Simulation summary

Si, manganese interstitial (Mnᵢ), charge 0, spin 3/2, about C3v symmetry, nucleus: Si with 4 Si at 2.35 to 2.36 Å, 4.5 Å from the atom with the most spin, mean of 6 alike / hybrid DFT (HSE06) / Voronoi atomic spin population ρ: -0.005 electrons / integrated s spin density inside the atomic PAW sphere: -0.002 electrons
beta-Si₃N₄ [P6₃/m], arsenic replacing silicon (As_Si), charge 0, spin 1/2, about Cs symmetry, nucleus: Si with 4 N at 1.72 to 1.74 Å, 5.87 Å from the atom with the most spin, mean of 2 alike / r2SCAN on HSE06 geometries (remark: this charge is never the stable one) / Voronoi atomic spin population ρ: 0.004 electrons
4H-SiC [P6₃mc], defect pair of phosphorus replacing carbon and nitrogen replacing carbon (P_C–N_C), 4H polytype, charge +1, spin 1/2, on the hexagonal site of C and the hexagonal site of C, about C1 symmetry, nucleus: P with 4 Si at 2.15 to 2.20 Å, part of the defect, 2.2 Å from the atom with the most spin / PBEsol on HSE06 geometries (remark: sensitive to the k-mesh) / Voronoi atomic spin population ρ: 0.017 electrons
monoclinic HfO₂, copper replacing hafnium (Cu_Hf), charge 0, spin 1/2, about C1 symmetry, nucleus: Cu with 4 O at 1.81 to 1.89 Å, part of the defect, 3.06 Å from the atom with the most spin / hybrid DFT (HSE06) (remark: a lower, rearranged state exists) / Voronoi atomic spin population ρ: -0.002 electrons / d-orbital spin population in the atom's PAW sphere: -0.001 electrons